Computed values

| crystal | system | method | remark | H_rel (298 K, separated reactants as zero) [kJ mol⁻¹] |
|---|---|---|---|---|
| gas-phase association complex of HfI4 and Si(OH)(CH3)(OSiH3)2 preceding formation of Hf(OSi(CH3)(OSiH3)2)I3 with loss of HI | singlet; second reactant: a molecular model of a silanol beside a methyl; surface modeled: a low-k organosilicate | ωB97M-V//ωB97X-D3(BJ) | not checked against measurements | -80.9 |
| gas-phase HfCl4···SiH(CH3)3 adduct formed prior to ligand exchange to HfHCl3 and SiCl(CH3)3 | multiplicity: singlet | PBE0-D3(BJ)//ωB97X-D3(BJ) | not checked against measurements | -33.6 |
| the product complex of the gas-phase abstraction MoOCl4 + CH3 → MoOCl3 + CH3Cl | doublet | PW6B95-D3(BJ)//ωB97X-D3(BJ) | not checked against measurements | -199.0 |
| product complex for Si(OCH3)3(CH2CH2CH3) + Si(O)(OSiH3)3 → Si(OCH3)3(CH2CH2CH2) + Si(OH)(OSiH3)3 in the gas phase | doublet; second reactant: a molecular model of a non-bridging oxygen, which is an Si-O radical; surface modeled: silica | ωB97M-V//ωB97X-D3(BJ) | not checked against measurements | -138.3 |
| reactant complex of the gas-phase addition MoO2(acac)2 + H2O → MoO(acac)2(OH)2 | singlet; acac: acetylacetonate | r2SCAN-D4//ωB97X-D3(BJ) | not checked against measurements | -31.3 |
| the reactant complex of the gas-phase abstraction TaF5 + H → TaF4 + HF | doublet | PW6B95-D3(BJ)//ωB97X-D3(BJ) | not checked against measurements; strong spin-orbit coupling is left out | 0.2 |
| reactant complex of the gas-phase reaction Ru(tmm)(CO)2 + HOSiH2OSiH2OH → RuH(OSiH2OSiH2OH)(tmm)(CO)2 | singlet; second reactant: a molecular model of a pair of neighbouring silanols; surface modeled: silica; tmm: trimethylenemethane | r2SCAN-D4//ωB97X-D3(BJ) | not checked against measurements | -124.9 |
| reactant complex of the gas-phase reaction HfCp2Cl2 + SiH(OSiH3)3 → HfHCp2Cl + SiCl(OSiH3)3 | singlet; second reactant: a molecular model of a hydride; surface modeled: silica | PBE0-D3(BJ)//ωB97X-D3(BJ) | not checked against measurements | -27.7 |
| pre-reaction complex for the gas-phase abstraction reaction RuOF4 + SiCl3 → RuOF3 + SiCl3F | S = 1/2 | r2SCAN-D4//ωB97X-D3(BJ) | not checked against measurements | -16.9 |
| MoO2Br2···SiH(OSiH3)3 reactant complex on the gas-phase pathway to MoH(O)2Br + SiBr(OSiH3)3 | singlet; second reactant: a molecular model of a hydride; surface modeled: silica | PBE0-D3(BJ)//ωB97X-D3(BJ) | not checked against measurements | -26.6 |
| reactant complex of the gas-phase oxidative addition Ru(dmbd)(CO)2 + HCl → RuH(dmbd)Cl(CO)2 | singlet; dmbd: 2,3-dimethylbutadiene | PW6B95-D3(BJ)//ωB97X-D3(BJ) | not checked against measurements | -37.5 |
| the reactant complex of the gas-phase reaction HfCl4 + cyclo[OSiH2OSiH2OSiH2OSiH2] → Hf(OSiH2OSiH2OSiH2OSiH2Cl)Cl3 | singlet; second reactant: a molecular model of a siloxane ring of four Si; surface modeled: silica | ωB97M-V//ωB97X-D3(BJ) | not checked against measurements | -52.4 |
| GaHF2···BH2F product complex formed by gas-phase ligand exchange between GaF3 and BH3 | multiplicity: singlet | r2SCAN-D4//ωB97X-D3(BJ) | not checked against measurements | -186.0 |
| product complex for MoCl5 + Si(OSiH3)3 → MoCl4 + SiCl(OSiH3)3 in the gas phase | triplet; second reactant: a molecular model of an E′ centre, which is a threefold Si with an unpaired electron; surface modeled: silica | r2SCAN-D4//ωB97X-D3(BJ) | not checked against measurements | -308.6 |
| BBr2CH2CH3···Zn(C2H5)Br product complex formed by gas-phase ligand exchange between BBr3 and Zn(C2H5)2 | multiplicity: singlet | PW6B95-D3(BJ)//ωB97X-D3(BJ) | not checked against measurements | -176.8 |
| an intermediate of the gas-phase ligand exchange TiBr4 + AlH3 → TiHBr3 + AlH2Br | singlet, with both the old and the new bonds | PBE0-D3(BJ)//ωB97X-D3(BJ) | not checked against measurements | -83.6 |